Computed values

GaIn6P7 (space group R3, no. 146), Sn on the P site (SnP) (site 3 of 3), 1 out of 14 / r2SCAN / lattice constant a: 10.99 Å / cell parameter along the c axis: 10.26 Å / average distance from the dopant site to its 4 nearest neighbors: 2.705 Å / volumetric strain based on volume per atom: 2.529 %
RhBiS2 (space group R-3m) / r2SCAN / lattice constant a: 3.538 Å / cell parameter along the c axis: 24.18 Å